First-principles data

- rhombohedral (R3m) InGaZnO4 in which 6.25% of the Zn is replaced by Zr ([Zr] = 7.7×10²⁰ cm⁻³), host crystal with unmixed Ga and Zn layers at its undoped r2SCAN lattice constants, regularly spaced neutral dopants, without spin-orbit effects: LAK on r2SCAN geometries (remark: not checked against measurements) root-mean-square matrix element for electron scattering by dopants, multiplied by the cell volume, at wavevector transfer 0.60 Å⁻¹ and 1.09 eV from the band edge 13 eV Å³
- 4H-SiC (space group P6₃mc) with 0.781% of the C atoms replaced by P (3.8×10²⁰ cm⁻³), neutral impurity under periodic boundary conditions, cubic-like (k) site surrounded by 4 Si, site-symmetry group 3m, cell held at the undoped r2SCAN lattice, without spin-orbit coupling: TASK on r2SCAN geometries (remark: not checked against measurements; another form is close in energy, and other methods may prefer it) root-mean-square matrix element for electron scattering by dopants, multiplied by the cell volume, at wavevector transfer 1.18 Å⁻¹ and 0.00 eV from the band edge 67 eV Å³
- hafnium-doped In2O3 (Ia-3) containing 9.5×10²⁰ cm⁻³ of substitutional Hf_In (3.12% of that sublattice), r2SCAN cell dimensions of the dopant-free crystal, periodic neutral dopants on 6-coordinate sites with O ligands, local point group 2, spin-orbit effects excluded: HSE06 on r2SCAN geometries (remark: not checked against measurements; another form is close in energy, and other methods may prefer it) root-mean-square matrix element for electron scattering by dopants, multiplied by the cell volume, at wavevector transfer 0.62 Å⁻¹ and 1.21 eV from the band edge 35 eV Å³
- Sb-substituted SiGe (F-43m, 0.926% Sb occupancy on the Si site, 2.2×10²⁰ cm⁻³), neutral dopants arranged periodically in an ordered alloy, fixed undoped r2SCAN cell, without spin-orbit interaction: LAK on r2SCAN geometries (remark: not checked against measurements) root-mean-square matrix element for electron scattering by dopants, multiplied by the cell volume, at wavevector transfer 0.38 Å⁻¹ and 0.00 eV from the band edge 15 eV Å³
- Al-substituted ZnO (P63mc, Zn-site dopant fraction 2.78%, dopant concentration 1.2×10²¹ cm⁻³), regularly spaced neutral dopants, constrained to the pristine r2SCAN cell, no SO coupling: LAK on r2SCAN geometries (remark: not checked against measurements) root-mean-square matrix element for electron scattering by dopants, multiplied by the cell volume, at wavevector transfer 0.60 Å⁻¹ and 1.05 eV from the band edge 15 eV Å³
- heavily doped InGaZnO4 (R3m) in which 3.1×10²¹ calcium atoms per cm³ replace 25% of the zinc atoms, host crystal with unmixed Ga and Zn layers at its undoped r2SCAN lattice constants, regularly spaced neutral dopants, without spin-orbit effects: HSE06 on r2SCAN geometries (remark: not checked against measurements) root-mean-square matrix element for electron scattering by dopants, multiplied by the cell volume, at wavevector transfer 1.12 Å⁻¹ and 2.69 eV from the band edge 28 eV Å³
- Si:Sn (Fd-3m, [Sn] = 7.7×10²⁰ cm⁻³, 1.56% of Si sites), regularly spaced neutral dopants, constrained to the pristine r2SCAN cell, no SO coupling: r2SCAN (remark: not checked against measurements) root-mean-square matrix element for electron scattering by dopants, multiplied by the cell volume, at wavevector transfer 0.58 Å⁻¹ and 0.04 eV from the band edge 9 eV Å³
- Ge:As (Fd-3m, [As] = 6.8×10²⁰ cm⁻³, 1.56% of Ge sites), periodic dopants in charge state q = 0, undoped lattice parameters from r2SCAN, w/o SOC, CB edge taken as E_c(L): LAK on r2SCAN geometries (remark: not checked against measurements) root-mean-square matrix element for electron scattering by dopants, multiplied by the cell volume, at wavevector transfer 0.96 Å⁻¹ and 0.02 eV from the band edge 100 eV Å³
- GaN (P63mc) with Sn on 2.08% of the Ga sites (9.2×10²⁰ cm⁻³), periodic array of neutral dopants, at the undoped r2SCAN lattice, no spin-orbit coupling: LAK on r2SCAN geometries (remark: not checked against measurements) root-mean-square matrix element for electron scattering by dopants, multiplied by the cell volume, at wavevector transfer 0.61 Å⁻¹ and 1.21 eV from the band edge 160 eV Å³
- 3C polytype of SiC (F-43m) with nitrogen substituting for 3.12% of the carbon at a dopant density of 1.5×10²¹ cm⁻³, regularly spaced neutral dopants, constrained to the pristine r2SCAN cell, no SO coupling: TASK on r2SCAN geometries (remark: not checked against measurements) root-mean-square matrix element for electron scattering by dopants, multiplied by the cell volume, at wavevector transfer 1.44 Å⁻¹ and 0.00 eV from the band edge 40 eV Å³
- S-substituted GaAs (F-43m, 1.56% S occupancy on the As site, 3.4×10²⁰ cm⁻³), regularly spaced neutral dopants, constrained to the pristine r2SCAN cell, no SO coupling: TASK on r2SCAN geometries (remark: not checked against measurements) root-mean-square matrix element for electron scattering by dopants, multiplied by the cell volume, at wavevector transfer 0.96 Å⁻¹ and 0.43 eV from the band edge 160 eV Å³
- Si:Sn (Fd-3m, [Sn] = 9.2×10²⁰ cm⁻³, 1.85% of Si sites), regularly spaced neutral dopants, constrained to the pristine r2SCAN cell, no SO coupling: LAK on r2SCAN geometries (remark: not checked against measurements) root-mean-square matrix element for electron scattering by dopants, multiplied by the cell volume, at wavevector transfer 1.09 Å⁻¹ and 0.14 eV from the band edge 8 eV Å³
- heavily doped InGaZnO4 (R3m) in which 3.1×10²¹ cerium atoms per cm³ replace 25% of the indium atoms, host crystal with unmixed Ga and Zn layers at its undoped r2SCAN lattice constants, regularly spaced neutral dopants, without spin-orbit effects: HSE06 on r2SCAN geometries (remark: not checked against measurements) root-mean-square matrix element for electron scattering by dopants, multiplied by the cell volume, at wavevector transfer 1.12 Å⁻¹ and 2.69 eV from the band edge 15 eV Å³
- InAs (F-43m) at 6.25% Y occupancy of the In site (1.1×10²¹ Y atoms per cm³), ordered doping with neutral centers, lattice parameters constrained to undoped r2SCAN+rVV10 values, excluding spin-orbit coupling: r2SCAN (remark: not checked against measurements) root-mean-square matrix element for electron scattering by dopants, multiplied by the cell volume, at wavevector transfer 1.03 Å⁻¹ and 1.19 eV from the band edge 99 eV Å³
- As-doped 3C-SiC (F-43m, 7.6×10²⁰ cm⁻³, 1.56% of C sites substituted), regularly spaced neutral dopants, constrained to the pristine r2SCAN cell, no SO coupling: r2SCAN (remark: not checked against measurements) root-mean-square matrix element for electron scattering by dopants, multiplied by the cell volume, at wavevector transfer 1.44 Å⁻¹ and 0.00 eV from the band edge 100 eV Å³
- tellurium-doped P6₃mc GaN with 1.39% substitution on the nitrogen sublattice (6.1×10²⁰ dopant atoms/cm³), regularly spaced neutral dopants, constrained to the pristine r2SCAN cell, no SO coupling: r2SCAN (remark: not checked against measurements) root-mean-square matrix element for electron scattering by dopants, multiplied by the cell volume, at wavevector transfer 0.40 Å⁻¹ and 0.65 eV from the band edge 100 eV Å³
- Ge (Fd-3m) with P on 3.12% of the Ge sites (1.4×10²¹ cm⁻³), periodic array of neutral dopants, at the undoped r2SCAN lattice, no spin-orbit coupling, conduction band edge taken at L: r2SCAN (remark: not checked against measurements) root-mean-square matrix element for electron scattering by dopants, multiplied by the cell volume, at wavevector transfer 1.11 Å⁻¹ and 0.03 eV from the band edge 47 eV Å³
- SnO2 (P42/mnm) with Ti on 2.08% of the Sn sites (5.7×10²⁰ cm⁻³), periodic array of neutral dopants, at the undoped r2SCAN lattice, no spin-orbit coupling: TASK on r2SCAN geometries (remark: not checked against measurements) root-mean-square matrix element for electron scattering by dopants, multiplied by the cell volume, at wavevector transfer 0.57 Å⁻¹ and 1.07 eV from the band edge 59 eV Å³
- SiGe (F-43m) with P on 1.56% of the Si sites (3.7×10²⁰ cm⁻³), ordered alloy, periodic array of neutral dopants, at the undoped r2SCAN lattice, no spin-orbit coupling: HSE06 on r2SCAN geometries (remark: not checked against measurements) root-mean-square matrix element for electron scattering by dopants, multiplied by the cell volume, at wavevector transfer 0.57 Å⁻¹ and 0.04 eV from the band edge 4 eV Å³
- B-substituted ZnO (P63mc, Zn-site dopant fraction 6.25%, dopant concentration 2.6×10²¹ cm⁻³), regularly spaced neutral dopants, constrained to the pristine r2SCAN cell, no SO coupling: r2SCAN (remark: not checked against measurements) root-mean-square matrix element for electron scattering by dopants, multiplied by the cell volume, at wavevector transfer 0.60 Å⁻¹ and 1.05 eV from the band edge 63 eV Å³
- N-doped 4H-SiC (P6₃mc, 1.0×10²¹ cm⁻³, 2.08% of C sites substituted), neutral impurity under periodic boundary conditions, cubic-like (k) site surrounded by 4 Si, site-symmetry group 3m, cell held at the undoped r2SCAN lattice, without spin-orbit coupling: r2SCAN (remark: not checked against measurements; another form is close in energy, and other methods may prefer it) root-mean-square matrix element for electron scattering by dopants, multiplied by the cell volume, at wavevector transfer 1.18 Å⁻¹ and 0.00 eV from the band edge 59 eV Å³
- heavily doped InGaZnO4 (R3m) in which 1.4×10²¹ tantalum atoms per cm³ replace 11.1% of the gallium atoms, host crystal with unmixed Ga and Zn layers at its undoped r2SCAN lattice constants, regularly spaced neutral dopants, without spin-orbit effects: LAK on r2SCAN geometries (remark: not checked against measurements) root-mean-square matrix element for electron scattering by dopants, multiplied by the cell volume, at wavevector transfer 0.73 Å⁻¹ and 1.51 eV from the band edge 53 eV Å³
- heavily doped InGaZnO4 (R3m) in which 1.4×10²¹ tantalum atoms per cm³ replace 11.1% of the indium atoms, host crystal with unmixed Ga and Zn layers at its undoped r2SCAN lattice constants, regularly spaced neutral dopants, without spin-orbit effects: TASK on r2SCAN geometries (remark: not checked against measurements; its carriers are neither clearly free nor bound) root-mean-square matrix element for electron scattering by dopants, multiplied by the cell volume, at wavevector transfer 0.73 Å⁻¹ and 1.51 eV from the band edge 31 eV Å³
- Ge:Si (Fd-3m, [Si] = 6.8×10²⁰ cm⁻³, 1.56% of Ge sites), periodic dopants in charge state q = 0, undoped lattice parameters from r2SCAN, w/o SOC, CB edge taken as E_c(L): TASK on r2SCAN geometries (remark: not checked against measurements) root-mean-square matrix element for electron scattering by dopants, multiplied by the cell volume, at wavevector transfer 0.96 Å⁻¹ and 0.02 eV from the band edge 23 eV Å³
- W-doped SnO2 (P42/mnm, 6.25% of Sn sites substituted, 1.7×10²¹ cm⁻³), regularly spaced neutral dopants, constrained to the pristine r2SCAN cell, no SO coupling: TASK on r2SCAN geometries (remark: not checked against measurements; dopant states pin the Fermi level, so the carrier count is an estimate) root-mean-square matrix element for electron scattering by dopants, multiplied by the cell volume, at wavevector transfer 0.82 Å⁻¹ and 1.90 eV from the band edge 61 eV Å³
- InGaZnO4 (R3m) with La on 25% of the In sites (3.1×10²¹ cm⁻³), crystal with Ga and Zn in separate layers, periodic array of neutral dopants, at the undoped r2SCAN lattice, no spin-orbit coupling: TASK on r2SCAN geometries (remark: not checked against measurements) root-mean-square matrix element for electron scattering by dopants, multiplied by the cell volume, at wavevector transfer 1.12 Å⁻¹ and 2.69 eV from the band edge 30 eV Å³
- Ge (Fd-3m) with As on 3.12% of the Ge sites (1.4×10²¹ cm⁻³), periodic array of neutral dopants, at the undoped r2SCAN lattice, no spin-orbit coupling, conduction band edge taken at L: LAK on r2SCAN geometries (remark: not checked against measurements) root-mean-square matrix element for electron scattering by dopants, multiplied by the cell volume, at wavevector transfer 1.11 Å⁻¹ and 0.03 eV from the band edge 63 eV Å³
- heavily doped InGaZnO4 (R3m) in which 3.1×10²¹ tungsten atoms per cm³ replace 25% of the indium atoms, host crystal with unmixed Ga and Zn layers at its undoped r2SCAN lattice constants, regularly spaced neutral dopants, without spin-orbit effects: HSE06 on r2SCAN geometries (remark: not checked against measurements; dopant states pin the Fermi level, so the carrier count is an estimate) root-mean-square matrix element for electron scattering by dopants, multiplied by the cell volume, at wavevector transfer 1.12 Å⁻¹ and 2.69 eV from the band edge 20 eV Å³
- rhombohedral (R3m) InGaZnO4 in which 4% of the Ga is replaced by Hf ([Hf] = 4.9×10²⁰ cm⁻³), host crystal with unmixed Ga and Zn layers at its undoped r2SCAN lattice constants, regularly spaced neutral dopants, without spin-orbit effects: LAK on r2SCAN geometries (remark: not checked against measurements) root-mean-square matrix element for electron scattering by dopants, multiplied by the cell volume, at wavevector transfer 0.50 Å⁻¹ and 0.80 eV from the band edge 4 eV Å³
- InGaZnO4 (R3m) with Hf on 11.1% of the In sites (1.4×10²¹ cm⁻³), crystal with Ga and Zn in separate layers, periodic array of neutral dopants, at the undoped r2SCAN lattice, site symmetry m, no spin-orbit coupling: TASK on r2SCAN geometries (remark: not checked against measurements; another form is close in energy, and other methods may prefer it) root-mean-square matrix element for electron scattering by dopants, multiplied by the cell volume, at wavevector transfer 0.73 Å⁻¹ and 1.51 eV from the band edge 45 eV Å³
- Si3Ge (P-4m2) with As on 3.12% of the Ge sites (3.8×10²⁰ cm⁻³), ordered alloy, periodic array of neutral dopants, at the undoped r2SCAN lattice, no spin-orbit coupling: r2SCAN (remark: not checked against measurements) root-mean-square matrix element for electron scattering by dopants, multiplied by the cell volume, at wavevector transfer 0.57 Å⁻¹ and 0.21 eV from the band edge 29 eV Å³
- Se-substituted InP (F-43m, 3.12% Se occupancy on the P site, 6.1×10²⁰ cm⁻³), ordered doping with neutral centers, lattice parameters constrained to undoped r2SCAN+rVV10 values, excluding spin-orbit coupling: HSE06 on r2SCAN geometries (remark: not checked against measurements) root-mean-square matrix element for electron scattering by dopants, multiplied by the cell volume, at wavevector transfer 0.93 Å⁻¹ and 0.90 eV from the band edge 59 eV Å³